crystal	symmetry	theory	QP weight at the VBM	quasiparticle weight at the conduction band minimum
Cu2ZnSiTeSe3	Cm	GW (G0W0 from r²SCAN)	0.72	0.77